hexagonal CuGdSn (P63mc) / r²SCAN / bulk modulus B0: 82 GPa
trigonal AgGa3Y2 (P3m1) / r²SCAN / bulk modulus B0: 80 GPa